r²SCAN gives AlFeSi2 (Cmcm) ([001] axis strained uniaxially by +3%) a density of states N(E) averaged over approximately E_F ± 0.2 eV of 0.338 states/eV per atom, an E(ε) − E(0) of 8.519 meV atom⁻¹ and a stress along the uniaxial loading direction (positive for tension) of 7.240 GPa.
LDA predicts that CoIrV6 (I4/mmm) has a density of states N(E) averaged over approximately E_F ± 0.2 eV of 1.081 states/eV per atom and a maximum atom-resolved spin moment of 0.006 μB.
mBEEF gives MgZrPd2 (Cmmm) (+4.5% biaxial strain in the (100) plane) a density of states N(E) averaged over approximately E_F ± 0.2 eV of 0.696 states/eV per atom.
GGA-PBEsol predicts that Cd2Ga3Zn3 (R32) (under biaxial strain of +1% in the (0001) plane) (remark: doubtful) has a density of states N(E) averaged over approximately E_F ± 0.2 eV of 0.343 states/eV per atom and an E(ε) − E(0) of 0.434 meV atom⁻¹.